## O-vacancy defect near the interface between SiO2 and Si(110), site in the amorphous SiO2 film, 0.6 Å off interface 2, CN = 2 (Si)
HISS results
remark: one site in one model; one charge is only metastable; the same calculation in HSE06 missed its lab check
Et − Ev (+1/0), Si: -2.47 eV

## V_O near an interface of HfO2/SiO2/Si(001), in amorphous HfO2, 1.1 Å from the first SiO2/HfO2 interface (interface 2), site coordinated by 3 Hf
TASK results
remark: one site in one model; one charge is only metastable; not converged with the cell's size; a lower structure may be missing; the same calculation in HSE06 missed its lab check
Et − Ev (+2/+1), Si: 1.05 eV

## silicon vacancy close to the Si(001)/Si4O5N2 interface, d = 8.9 Å into Si from interface 2, 4 bonded Si neighbours
HISS results
remark: one site in one model; a nearby site is lower; a lower state of another sort isn't counted; the same calculation in HSE06 missed its lab check
Et − Ev (+2/+1), Si: 0.05 eV

## an N vacancy near the interface of Si3N4 on Si(001), 1.6 Å into the amorphous Si3N4 from interface 2, at a site bonded to 3 Si
TASK results
remark: one site in one model; one charge is only metastable; the glass itself may hold the carrier; the same calculation in HSE06 missed its lab check
Et − Ev (+1/0), Si: 1.82 eV
Et − Ev (+1/-1), Si: 1.86 eV
Et − Ev (0/-1), Si: 1.90 eV